formula; space group; case; theory; remark; result
TlZr2C MAX phase; -; -3% biaxial strain parallel to (11-20); GGA-PBEsol; doubtful; energy relative to the unstrained cell 31.65 meV/atom
beta-Ge3N4; P6_3/m; +1.5% biaxial strain parallel to (0001); PET-MAD-S 1.6 (machine-learned potential); -; "energy relative to the unstrained cell 6.991 meV/atom; mean in-plane stress, positive in tension 5.960 GPa"